{"compound": "cubic La3Cu3Bi4", "space_group": "I-43d", "system": "+2% uniaxial strain along [110], other dimensions held", "method": "HSE06", "calculated Eg [eV]": 0.52}
{"compound": "triclinic C7H6N4S", "space_group": "P-1", "system": "at 1.5 GPa", "method": "HSE06+D3(BJ)", "calculated Eg [eV]": 2.74}
{"compound": "monoclinic Cu2Ni3Sn2", "space_group": "Cm", "system": "+3% shear strain between [100] and [010]", "method": "LDA", "calculated Eg [eV]": 0.00}
{"compound": "HfZrMo4O16", "space_group": "Pm", "system": "+1.6% biaxial strain in the (001) plane", "method": "r2SCAN", "calculated Eg [eV]": 3.67}
{"compound": "rhombohedral TaTiCo3Cu", "space_group": "R3m", "system": "+1.6% uniaxial strain along [0001]", "method": "PBEsol", "calculated Eg [eV]": 0.00}
{"compound": "tetragonal B7NAs6", "space_group": "I-4m2", "method": "HSE06", "calculated Eg [eV]": 1.02}
{"compound": "cubic VReFe4", "space_group": "F-43m", "method": "vdW-DF2", "calculated Eg [eV]": 0.00}
{"compound": "trigonal TiRuPt2Si5", "space_group": "P3m1", "system": "+1.5% uniaxial strain along [0001]", "method": "HLE17", "calculated Eg [eV]": 0.00}
{"compound": "Rb3OsS4", "space_group": "I4/mmm", "method": "HSE06", "remark": "doubtful", "calculated Eg [eV]": 0.26}
{"compound": "wurtzstannite Cu2ZnSiSe4", "system": "at 0.5 GPa", "method": "HSE06", "calculated Eg [eV]": 1.74, "measured": "Cu2ZnSiSe4 (wurtz-stannite, Pmn21) at ambient pressure: band gap 2.2 eV (indirect, E parallel to c, extrapolated to 0 K)"}
{"compound": "orthorhombic ordered Mg0.6Zn0.4S0.4Te0.6", "space_group": "Imm2", "method": "LDA", "calculated Eg [eV]": 1.44}
{"compound": "CrPt5", "space_group": "Pm", "method": "HSEsol", "calculated Eg [eV]": 0.00}
{"compound": "hexagonal Hf6P2As", "space_group": "P-62m", "method": "HISS+SOC", "calculated Eg [eV]": 0.00}
{"compound": "cubic Hg4P6N12O", "space_group": "I-43m", "method": "PBEsol+U", "calculated Eg [eV]": 0.99}
{"compound": "triclinic C16H4F6P2Se2", "space_group": "P-1", "method": "rVV10", "calculated Eg [eV]": 1.29}
{"compound": "LaCsSeTe", "space_group": "R3m", "method": "BLYP", "calculated Eg [eV]": 1.94}
{"compound": "Mn2FeAl3", "space_group": "P4/mmm", "system": "-2% biaxial strain in the (001) plane", "method": "r2SCAN", "calculated Eg [eV]": 0.00}
{"compound": "orthorhombic Ir2Co3PtAl2", "space_group": "Pmmm", "system": "+1% biaxial strain in the (001) plane, other dimensions held", "method": "r2SCAN", "calculated Eg [eV]": 0.00}
{"compound": "trigonal Hf2VS2Se4", "space_group": "P-3m1", "system": "+1.6% uniaxial strain along [0001]", "method": "v2-sregTM", "calculated Eg [eV]": 0.00}
{"compound": "tetragonal ordered Ba0.25Sr0.25Ca0.5S2", "space_group": "P422", "method": "PBEsol+D3(BJ)", "calculated Eg [eV]": 1.19}
{"compound": "trigonal ordered MoS0.5Se1.5", "space_group": "P3m1", "system": "+3% biaxial strain in the (0001) plane, other dimensions held", "method": "GW (G0W0@PBE)", "calculated Eg [eV]": 0.74}
{"compound": "trigonal La3LuSc2O9", "space_group": "P3m1", "system": "-3% biaxial strain in the (0001) plane", "method": "SCAN", "calculated Eg [eV]": 3.40}
{"compound": "Xe", "space_group": "P63/mmc", "system": "at 8 GPa", "method": "PBEsol+D3", "calculated Eg [eV]": 5.85, "measured": "Xe (solid) at ambient pressure: band gap 9.28 eV (Wannier exciton series limit, exciton absorption spectra)"}
{"compound": "tetragonal ordered HgS0.8Te0.2", "space_group": "I-4", "method": "TASK", "remark": "doubtful: the gap is so narrow that the bands may be crossed or inverted", "calculated Eg [eV]": 0.14}